First-principles data

rev-vdW-DF2 gives SbB2N3 (space group P63/mcm) a C13 of -8.37 GPa, a C33 of 134.4 GPa and a C44 of 18.37 GPa.